r2SCAN meta-GGA run on monoclinic CuBSSe (Cc) finished: volume = 15.4 Å³ per atom
r2SCAN meta-GGA run on TaNb3Ti2C6 (C2/m) finished: volume = 10.9 Å³ per atom
r2SCAN meta-GGA run on CaPb3O2Po2 (Imma) finished: volume = 27.3 Å³ per atom
r2SCAN meta-GGA run on Ti2AlC MAX phase finished: volume = 13.9 Å³ per atom
r2SCAN meta-GGA run on ZrTaCo2Ni2 (Imm2) finished: volume = 13.0 Å³ per atom
HSE06+D3 run on triclinic CaSb2F12 (P-1) finished: volume = 15.5 Å³ per atom
r2SCAN meta-GGA run on trigonal Ti3InAl4N8 (P3m1) finished: volume = 11.8 Å³ per atom
DFT (PBEsol) run on orthorhombic CrAs2 (chromium diarsenide) (Cmc2_1) finished: volume = 14.9 Å³ per atom